Simulation summary

Compound  Space group  System  Functional  Result
SnZrS4  No. 10  free-standing 2D crystal, 3 layers  B3LYP  ionization potential 7.4 eV
ordered W0.125Mo0.875N  No. 187  bismuth on the molybdenum site (BiMo) (site 4 of 4), 4.76% Bi  DFT-PBE  mean distance between the dopant and its 6 nearest neighbours 2.880 Å; relative change in volume per atom 6.802 %